ordered Hf0.75Zr0.25SeTe, sheet, isotropic in-plane strain of +1.5%; DFT (PBE); elastic strain energy: 3.646 meV/atom; mean normal membrane stress (tension positive): 0.707 N/m